Calculated properties

Within r2SCAN, the 189Os nuclear gamma resonance (NGR) spectrum of Sr2BiOsO6 in C2/m is found to have a quadrupolar coupling constant at the Os nucleus of -1.63 mm/s, an electric field gradient (EFG) Vzz at osmium nuclei of -2.28 ×10²¹ V/m² and an asymmetry parameter of the electric field gradient at Os of 0.20.
Ba4NS in C2/m was studied in r²SCAN+rVV10, where its electric field gradient (EFG) Vzz at nitrogen nuclei equals -0.68 ×10²¹ V/m², its asymmetry parameter of the electric field gradient at N equals 0.18, its modulus of the nitrogen nuclear quadrupole coupling e²Qq/h equals 0.337 MHz, its frequency of the uppermost N NQR line equals 0.268 MHz, its electric field gradient (EFG) Vzz at sulfur nuclei equals 1.09 ×10²¹ V/m² and its asymmetry parameter of the electric field gradient at S equals 0.81.
Within r²SCAN with spin–orbit coupling, Cr3Se2S2 in C2/m is found to have an orbital moment of Se with magnetisation in the [−0.24 0 1] direction of 0.006 Bohr magnetons and a m_orb(Se) for M ∥ b of 0.007 Bohr magnetons.
Within DD-RSH-CAM, a germanium vacancy in half-Heusler LiAlGe (remark: further charges may be stable) is found to have a charge-state transition level (+/0) referenced to the VBM of 0.08 eV and a charge-state transition level (+/0) under the CBM of 0.28 eV.
Within r²SCAN with HSE06 band edges, a tungsten-on-indium antisite in CuInW2O8 in C2/c is found to have a charge-state transition level (2+/+) referenced to the VBM of 0.72 eV, a charge-state transition level (2+/+) under the CBM of 0.97 eV, a charge-state transition level (+/0) referenced to the VBM of 1.08 eV and a charge-state transition level (+/0) under the CBM of 0.60 eV.
KNa2BO3 in Pmmn (evaluated at temperature T = 300 K) was studied in r2SCAN, where its four-phonon percentage of the total scattering rate of heat-carrying phonons equals 17 and its percentage contribution of tunneling to thermal conductivity equals 15.
Sc2HfIr9 in P4/mmm was studied in r2SCAN, where its electric field gradient (EFG) Vzz at hafnium nuclei equals -1.20 ×10²¹ V/m², its modulus of the hafnium nuclear quadrupole coupling e²Qq/h equals 97.4 MHz and its frequency of the uppermost Hf NQR line equals 20.9 MHz.
Within HSE06, a substitutional fluorine impurity at the sulfur site in CuAu-type CuInS2 (remark: further charges may be stable) is found to have a charge-state transition level (+/-) referenced to the VBM of 1.15 eV and a charge-state transition level (+/-) under the CBM of 0.08 eV.
Within r²SCAN+rVV10, Ge3Te4 in R-3m is found to have a position of the lowest plasmon resonance of 16.79 eV and a hyperbolic window width of 0.00 eV.
Within r²SCAN with spin–orbit coupling, Rh2Pt9Ag in P4/mmm is found to have a MAE per unit volume of 0.57 MJ/m³ and a magnetic anisotropy energy (MAE) of 0.32 meV per magnetic atom.
A selenium vacancy in ordered GeSe0.75S0.25 in Pmn21 (Wyckoff position 4b at (0.25, 0.27, 0.95)) was studied in HSE06 (remark: further charges may be stable; By its imaginary polar vibration the perfect crystal would distort at 0 K, and these numbers are for the undistorted form), where its charge-state transition level (2+/0) referenced to the VBM equals 0.37 eV and its charge-state transition level (2+/0) under the CBM equals 0.80 eV.
Sc5IrGa2 in I4/mcm was studied in r2SCAN, where its electric field gradient (EFG) Vzz at iridium nuclei equals -7.52 ×10²¹ V/m², its asymmetry parameter of the electric field gradient at Ir equals 0.00, its modulus of the iridium nuclear quadrupole coupling e²Qq/h equals 148 MHz and its frequency of the uppermost Ir NQR line equals 74.2 MHz.
Within r²SCAN+rVV10, Pd(SO4)2 in C2/m (evaluated at temperature T = 300 K) is found to have a lattice thermal conductivity along the a axis of 2.0 W/(m·K), a lattice contribution to the b-axis thermal conductivity of 0.74 W/(m·K) and a c-axis lattice thermal conductivity of 17 W/(m·K).
CaIrBi2 in P4/nmm was studied in r²SCAN+rVV10, where its modulus of the iridium nuclear quadrupole coupling e²Qq/h equals 125 MHz and its frequency of the uppermost Ir NQR line equals 62.6 MHz.
Within r2SCAN, CoPdPt in C2/m is found to have an asymmetry parameter of the electric field gradient at Pd of 0.14.
Within HSE06 with spin–orbit coupling, hole transport in Rb2PbCl6 in Fm-3m is found to have a thermoelectric power at 600 K and a carrier density of 1e+18 cm⁻³ of 829 uV/K, a thermoelectric power at 600 K and a carrier density of 1e+19 cm⁻³ of 631 uV/K, a thermoelectric power at 600 K and a carrier density of 1e+20 cm⁻³ of 433 uV/K and a thermoelectric power at 600 K and a carrier density of 1e+21 cm⁻³ of 240 uV/K.